{"formula": "cubic ScPd3(110)/hexagonal InN(11-20)", "xc": "r²SCAN+rVV10 with HSE06 band edges", "remark": "this method failed a lab check: a barrier's change between two metals on one substrate", "electron injection barrier [eV]": -0.738, "hole injection barrier [eV]": 1.42}
{"formula": "Fm-3m Cu(100) on P-43m Cu3VSe4(100)", "xc": "r²SCAN+rVV10", "d_min (film–substrate) [angstrom]": 2.47, "interface dipole barrier [eV]": -0.154}
{"formula": "cubic BP(100)/cubic CdTe(100) heterojunction, fit 2", "xc": "r²SCAN+rVV10 with HSE06 band edges", "Ev(film) - Ev(substrate) [eV]": 0.502, "Ec(film) - Ec(substrate) [eV]": 1.16}
{"formula": "film of cubic Au(111) on trigonal SrMg2As2(10-11), fit 3", "xc": "r²SCAN+rVV10", "d_min (film–substrate) [angstrom]": 2.59, "interface dipole barrier [eV]": 2.13}
{"formula": "FeCo8", "sg": "I4/mmm", "xc": "r²SCAN", "heat of formation [eV per atom]": -0.01}
{"formula": "film of hexagonal YSi2(10-10) on tetragonal AlGaAs2(112) [zincblende (110)], fit 4", "xc": "r²SCAN+rVV10", "d_min (film–substrate) [angstrom]": 2.32, "interface dipole barrier [eV]": -0.198}
{"formula": "film of cubic Pt(111) on monoclinic NdCuS2(001), fit 2", "xc": "r²SCAN+rVV10", "remark": "this method failed a lab check: work of separation", "interface separation energy [J m-2]": 1.80}
{"formula": "α-Ga4GeO8", "xc": "HSE06 with spin-orbit coupling where it matters, at 300 K", "electron density-of-states effective mass (HSE06) [mₑ]": 0.29}
{"formula": "hexagonal NbB2(10-11)/SiC(110) [F-43m]", "xc": "r²SCAN+rVV10 with HSE06 band edges", "remark": "this method failed a lab check: a barrier's change between two metals on one substrate", "electron injection barrier [eV]": 1.01, "hole injection barrier [eV]": 1.21}
{"formula": "cubic CaS(100)/tetragonal BaTiO3(100) heterojunction, fit 2", "xc": "r²SCAN+rVV10 with HSE06 band edges", "Ev(film) - Ev(substrate) [eV]": 1.65, "Ec(film) - Ec(substrate) [eV]": 1.77}
{"formula": "tetragonal CuAlSe2(101)/tetragonal GeO2(110) heterojunction", "xc": "r²SCAN+rVV10 with HSE06 band edges", "Ev(film) - Ev(substrate) [eV]": 3.33, "Ec(film) - Ec(substrate) [eV]": 1.89}
{"formula": "CoGe2", "sg": "Cmce", "xc": "r²SCAN", "crystal density [g/cc]": 8.00, "energy relative to competing phases [meV per atom]": 60, "cohesive energy [eV per atom]": 4.17, "DOS(EF) [per eV per atom]": 0.33, "lab value": "CoGe2 (face-centered orthorhombic): density = 7.5 g/cm³"}